Computed values

At the derived from r²SCAN and from AFQMC on cohesion (with the RPA's size correction) level, rhombohedral AgAsO<sub>3</sub> (R-3, No. 148) shows a cohesive energy by AFQMC per volume of 0.326 eV/Å³.